DFT results

r2SCAN+rVV10 gives the reaction O-H* + Ru(EtCp)2 → O-Ru(EtCp)* + EtCpH (Ru(EtCp)2 = bis(ethylcyclopentadienyl)ruthenium) at a full inhibitor layer of 1,3-dimethylimidazol-2-ylidene (bound by IMe + H* → C5H9N2*; 0.7 per nm²) on amorphous SiO2 with 4.1×10¹⁴ OH/cm² (A = 1.45 nm² per cell) (remark: one patch of a glass that a learned potential made; the slab has a lower form) a Bader charge of the reacting O atom at the transition state of -1.46 e, a Bader charge of the reacting H atom at the transition state of 0.44 e, a Bader charge of the reacting Ru atom at the transition state of 0.81 e and a Bader charge of the reacting C atom at the transition state of -0.19 e.
PBEsol (partly with r2SCAN force constants) + T-matrix and Boltzmann transport gives scandium replacing hafnium (ScHf) in monoclinic HfO2 (direction-averaged, q = -1, n_def = 1e20 cm⁻³, carrier-phonon scattering not included) (remark: the same calculation in r2SCAN missed its lab check on dopants that give free carriers; the defect's scattering is probably a little low; the host's anharmonic force constants fit less well than usual) a lattice thermal conductivity at 300 K (with only the defect's force-constant change) of 12.6 W/(m K).
rev-vdW-DF2 predicts that a 5-layer stack of H-MoTe2 in AbA BcB CaC AbA BcB stacking (site letters run upward through the stack, cations lowercase and anions uppercase) (remark: not checked against measurements) has a lattice constant (fixed at the lone layer's) of 3.523 Å, an interlayer binding energy (per interface) of 22.84 meV/Å², an electrostatic potential step (vacuum above minus below) of -234.1 mV and an out-of-plane 2D polarization (positive upward) of -2.073 pC/m.
r2SCAN+rVV10 predicts that Al-doped ferroelectric HfO2 (Pca21, 6.25% cation substitution, 1.56% of O sites vacant for charge compensation) with dopants filling adjacent (001) cation planes one after another (uniform P → −P switching, polar ↔ spacer layer conversion, unstressed Hf30Al2O63 cell) (remark: not checked against measurements) has an energy of the reversed state relative to the start, with the dopants left in place of 25.4 meV per formula unit and a spontaneous polarization (half the charge switched along c) of 47.3 μC/cm².
r2SCAN+rVV10 gives one CH4 molecule on free-standing monolayer h-BN with a ten-atom hole (two fused rings) whose 8 rim atoms each carry one H (at the permeation transition state, relaxed defect with two inequivalent sides, one labeled upper) (remark: within the noise) a harmonic wavenumber of the guest with the sheet held still (14th highest mode) of 77 cm-1.
DD-PBE0 on HSE06 geometries gives an indium vacancy (VIn) in zincblende InP (charge -2, spin 1/2, about C3v symmetry, nucleus: In with 4 P at 2.56 Å, 6.36 Å from the atom with the most spin, mean of 3 alike) a net spin on the atom (in its Voronoi cell) of 0.005 electrons.
RPBE//rev-vdW-DF2 gives the splitting of surface-bound Al(N(CH3)2)2I into the adsorbates Al(N(CH3)2)2 and I on θ-CuAl2(001) terminated by aluminum an activation barrier from the adsorbed reactant of 0.71 eV and an energy of the transition state relative to the gas-phase reactant of -0.62 eV.
DFT-HSE06 gives the vacancy-oxygen pair (VC–OC) in 4H-SiC (4H polytype, charge -1, spin 1/2, on the hexagonal site of C and the quasi-cubic site of C, about Cs symmetry, nucleus: C with 4 Si at 1.88 to 1.97 Å, 4.01 Å from the atom with the most spin, mean of 2 alike) an isotropic ¹³C hyperfine coupling a of 38.1 MHz, an axial ¹³C hyperfine coupling b (A∥ = a + 2b) of 2.57 MHz, a net spin on the atom (in its Voronoi cell) of 0.038 electrons, a net s spin on the atom (in its PAW sphere) of 0.005 electrons and a net p spin on the atom (in its PAW sphere) of 0.013 electrons.
r2SCAN-D4//ωB97X-D3(BJ) predicts that the reaction C2F5CH2OH(g) + e⁻ → CF3CF2CHOH⁻(g, rearranged) + H(g) (parent molecule: 2,2,3,3,3-pentafluoro-1-propanol) (remark: not checked against measurements) has a thermochemical threshold energy at 0 K of 0.26 eV.
DFT-r2SCAN predicts that Sn on Ga's site next to a vacancy of O in beta-Ga2O3 (C2/m) (charge +1, on the O site with 3 Ga at 1.84 to 1.94 Å and the Ga site with 4 O at 1.84 to 1.87 Å) has a Bader charge of O (mean over 2 atoms 2.4 Å from the defect's centre) of -1.29 e, a Bader charge of Ga (mean over 2 atoms 2.6 Å from the defect's centre) of 1.90 e, a Bader charge of O (one atom 2.6 Å from the defect's centre) of -1.30 e, a Bader charge of O (mean over 4 atoms 3.0 Å from the defect's centre) of -1.30 e, a Bader charge of O (mean over 2 atoms 3.1 Å from the defect's centre) of -1.29 e and a Bader charge of O (one atom 3.2 Å from the defect's centre) of -1.30 e.
ωB97M-V//ωB97X-D3(BJ) predicts that gas-phase NH2⁺ formation via e⁻ + GeCl3(NH2) → GeCl3 + NH2⁺ + 2e⁻ (remark: not checked against measurements) has a thermochemical threshold energy at 0 K of 14.64 eV.
harmonic transition-state theory on RPBE//rev-vdW-DF2 gives the reaction cyclo[C(CH(CH2)2)CCHC(CH3)(O)CCH]* → cyclo[C(CH(CH)(CH2))CCHC(CH3)(O)CCH]* + H* on Ru(10-15) a log10 of the forward rate constant in s⁻¹ (200 °C) of 8.9, a log10 of the forward rate constant in s⁻¹ (300 °C) of 9.6, a log10 of the forward rate constant in s⁻¹ (400 °C) of 10.1 and a log10 of the backward rate constant in s⁻¹ (300 °C, per site at unit coverages) of 5.5.
harmonic transition-state theory on optB88-vdW//rev-vdW-DF2 gives CH3C(O)2CHC(CH3)O(ads) → CH3C(O)2CHC(CH2)O(ads) + H(ads) on the Mo(110) surface (remark: the same calculation in rev-vdW-DF2 missed its lab check on barriers) a log10 of the forward rate constant in s⁻¹ (200 °C) of 8.7, a log10 of the forward rate constant in s⁻¹ (300 °C) of 9.4, a log10 of the forward rate constant in s⁻¹ (400 °C) of 9.9 and a log10 of the backward rate constant in s⁻¹ (300 °C, per site at unit coverages) of 5.0.
LAK on r2SCAN geometries gives a Zn atom (bonded to 5 O at 1.95 to 2.39 Å) in amorphous In-Zn oxide (In:Zn = 1:3) (defect-free, quenched sample 1) (remark: such values missed their lab check; a learned potential made the glass) a quadrupole coupling C_Q of ⁶⁷Zn of -15.8 MHz.
HSE06 on r2SCAN geometries predicts that an In atom (neighbours O at 2.01, 2.07, 2.08 and 2.13 Å; nearest metal In at 3.19 Å; 2.87 Å from the defect) at an O vacancy (charge +1; the missing O was bonded to 3 In and 1 Zn; nearest metals In at 1.7 Å, Zn at 2.4 Å, In at 2.7 Å, In at 2.9 Å and In at 2.9 Å) in amorphous In-Zn-O with In:Zn = 5:1 (remark: a learned potential made the glass; it may ionize in a larger cell; this form is never the stable one in HSE06) has a net s spin on the atom (in its PAW sphere) of 0.006 electrons, a net p spin on the atom (in its PAW sphere) of 0.000 electrons and a net d spin on the atom (in its PAW sphere) of 0.000 electrons.
detailed balance with unit sticking on rev-vdW-DF2 gives adsorbed SiBr3I on Si-terminated tetragonal MoSi2(112) (remark: this method missed its lab check on binding energies; an adsorbate has partly split) a log10 of the desorption rate constant in s⁻¹ (200 °C) of 5.7, a log10 of the desorption rate constant in s⁻¹ (300 °C) of 7.4 and a log10 of the desorption rate constant in s⁻¹ (400 °C) of 8.6.
HSE06-D3(BJ)//r2SCAN+rVV10 gives the reaction [C6H6N]* + Mo(cht)(CO)3 → [C6H6N]Mo(cht)(CO)2* + CO (Mo(cht)(CO)3 = tricarbonyl(cycloheptatriene)molybdenum) at a full inhibitor layer of aniline (bound by aniline + OH* → C6H6N* + H2O; 4.5 per nm²), less one molecule per cell, on amorphous Al2O3 with 7.2×10¹⁴ OH/cm² (A = 1.11 nm² per cell) (remark: not checked against measurements; a spectator ligand has slipped on or left its metal; from a constrained structure, not a true saddle; one patch of a glass that a learned potential made; the slab has a lower form) a transition-state energy (relative to the separated reactants) of 1.62 eV and an activation barrier (from the adsorbed state) of 2.37 eV.
DFT-r2SCAN gives interstitial N in a stack of monoclinic HfO2(010) between W(110) electrodes (1.3 Å from the electrode's outer plane at interface 1, 9.4×10¹³ per cm²) (remark: one site in one model; not checked against measurements) a formation energy at the electrode's Fermi level (against N2 molecules) of -2.87 eV.
LAK on r2SCAN geometries predicts that an O atom (bonded to 2 Ga and 1 Zn; 2.51 Å from the defect) at an O vacancy (charge 0; the missing O was bonded to 2 Ga and 2 Zn; nearest metals Ga at 1.4 Å, Ga at 1.6 Å, Zn at 2.3 Å, Zn at 2.8 Å and Zn at 2.9 Å) in amorphous Ga-Zn-O with Ga:Zn = 1:1 (remark: such values missed their lab check; a learned potential made the glass) has a quadrupole coupling C_Q of ¹⁷O of 4.91 MHz.
DFT-HSE06 gives the vacancy-nitrogen pair (VO–NO) in Si2N2O (#36) (charge +2, spin 1/2, about Cs symmetry, nucleus: N with 2 Si at 1.68 Å, part of the defect and with the most spin) a net p spin on the atom (in its PAW sphere) of 0.517 electrons.
LAK on r2SCAN geometries gives a Zn atom (bonded to 4 O at 1.85 to 2.20 Å) in amorphous In-Ga-Zn oxide (In:Ga:Zn = 1:3:2) (defect-free, quenched sample 7) (remark: such values missed their lab check; a learned potential made the glass) a quadrupole coupling C_Q of ⁶⁷Zn of 30.4 MHz.
r2SCAN-D4//ωB97X-D3(BJ) predicts that the gas-phase dissociative electron attachment e⁻ + Si(OH)2(OEt)2 → Si(OH)(OEt)2 + OH⁻ (remark: not checked against measurements) has a thermochemical threshold energy at 0 K of 4.01 eV.
transition-state theory on optB88-vdW//r2SCAN+rVV10 (no better than guessing on published processes) gives the initial uptake of methylsilane with no inhibitor on bare Si(100), with buckled dimers (p(2×2)) versus amorphous SiO2 with 4.1 OH per nm² (precursor at 10 Pa) (remark: r2SCAN+rVV10 missed its lab check on sticking probabilities; first steps on ideal surfaces, not a film's selectivity; one patch of a glass that a learned potential made; the slab has a lower form; this approach missed its lab check on selectivity; uptake on bare Si may be too low) a log10 of the uptake rate on bare Si over that on SiO2 (400 °C) of 8.1 and a log10 of the uptake rate on bare Si over that on SiO2 (500 °C) of 7.0.
RPBE//rev-vdW-DF2 gives the reaction cyclo[CH2CHCHCHCHCH]* → C6H6* + H* on Si-terminated Mo3Si(110) an activation barrier from the adsorbed reactant of 0.81 eV.